Computed values

Q: What does r2SCAN + SOC give for hexagonal CdSe (remark: The undoped crystal's own electrons and holes change the coefficient by 10 μV/K or more up to 10¹⁸ per cm³ at 900 K, and the second set's often at heavier doping and lower temperature too. Those values hang on the gap, and on giving electrons and holes the same relaxation time. r2SCAN usually makes a gap too narrow. HSE06 gives these bands a gap of 1.45 eV)?
A: The intrinsic electron or hole concentration at 600 K is 7.1e+14 cm^-3 and the intrinsic electron or hole concentration at 900 K is 4e+16 cm^-3.

Task: estimate the r2SCAN+rVV10 result for Al1 In1 S2 (space group C2/m, #12).
Answer: first moment of the normalized indium partial phonon density of states 57 cm^-1, first moment of the normalized aluminum partial phonon density of states 326 cm^-1 and first moment of the normalized sulfur partial phonon density of states 234 cm^-1

Task: estimate the r2SCAN meta-GGA result for O1 S1 Sr1 Zn1 (space group P6_3mc, #186).
Answer: highest polar longitudinal optical phonon frequency 617 cm^-1

Task: estimate the r2SCAN+rVV10 result for Al2 Sn1 Te1 (space group I-42d, #122) (at 600 K).
Answer: phonon thermal conductivity along the a axis 8.4 W m⁻¹ K⁻¹, lattice thermal conductivity along the b axis 8.4 W m⁻¹ K⁻¹ and κ_L along c 7.3 W m⁻¹ K⁻¹

Q: What does r2SCAN+rVV10 give for Sr2ZnBiSb (space group Cmc21) (remark: without LO-TO splitting)?
A: The maximum zone-center phonon frequency (no LO-TO splitting) is 166 cm^-1.

Q: What does r2SCAN + SOC give for hole-type charge carriers in NaH2AsO4·H2O (space group P2_1/m, #11) (remark: The holes are so heavy that they may hop rather than move in bands, which the calculation assumes)?
A: The S at carrier concentration 1e+18 cm⁻³ and T = 300 K is 779 μV K⁻¹, the S at carrier concentration 1e+19 cm⁻³ and T = 300 K is 580 μV K⁻¹, the S at carrier concentration 1e+20 cm⁻³ and T = 300 K is 382 μV K⁻¹ and the S at carrier concentration 1e+21 cm⁻³ and T = 300 K is 187 μV K⁻¹.

Q: What does r2SCAN+U give for Ag5Co2F12 (space group C2/m)?
A: The cell volume per atom is 14 Å³ per atom.

Task: estimate the r2SCAN+U and HSE06 result for Cr1 La1 O4 (space group I4_1/amd, #141).
Answer: static k value 12

Q: What does HSE06 + SOC give for holes in La2W3O12 (space group C2/c) (remark: The holes are so heavy that they may hop rather than move in bands, which the calculation assumes)?
A: The S at carrier concentration 1e+18 cm⁻³ and T = 900 K is 832 μV K⁻¹, the S at carrier concentration 1e+19 cm⁻³ and T = 900 K is 633 μV K⁻¹, the S at carrier concentration 1e+20 cm⁻³ and T = 900 K is 435 μV K⁻¹ and the S at carrier concentration 1e+21 cm⁻³ and T = 900 K is 238 μV K⁻¹.

Task: estimate the HSE06 hybrid DFT result for Ba1 Nb2 O4 (space group Pbcm, #57).
Answer: ε_inf 7.96, n 2.82, birefringence δ 0.960, optical reflectivity at photon energies below E_g 0.227 and electronic polarizability volume 16.7 Å³ per formula unit

Task: estimate the r2SCAN meta-GGA result for As2 In1 O8 Y1 (space group I-4m2, #119).
Answer: largest linear electro-optic coefficient 0.34 pm/V, (n³r)_max 2.24 pm/V and highest n³r normalized by the relative permittivity in the field direction 0.23 pm/V

Q: What does r2SCAN meta-GGA give for ZrCuSiAs-type LaMnAsO (space group P4/nmm) (at 300 K)?
A: The median v_g of heat-carrying phonons along the κ_max direction is 1.8 km s⁻¹ and the median relaxation time of heat-carrying phonons along the highest-κ direction is 15 ps.